Computed values

We ran r²SCAN on Cs2HgCd3Te5 (space group P-1) and found that its ΔE_f is -0.75 eV per atom.

When MgSiAs2 (space group Pna21) is calculated with r2SCANh, the ΔE_f is -0.43 eV per atom.

When Cu3TaTe4 (space group I-4c2) is calculated with r²SCAN, the ΔE_f is -0.25 eV per atom.

We ran r²SCAN on TmHO (space group Pnma) and found that its ΔE_f is -2.56 eV per atom.

We ran r²SCAN on Ti2CuZn (space group Fm-3m) and found that its ΔE_f is -0.14 eV per atom.

We ran r²SCAN on Zr2B2N (space group P-6m2) and found that its ΔE_f is -1.38 eV per atom.

When PbSn3Se4 (space group P21/m) is calculated with r2SCAN+rVV10, the ΔE_f is -0.51 eV per atom.

We ran r²SCAN on Mg3TiVN5 (space group P21) and found that its ΔE_f is -1.29 eV per atom.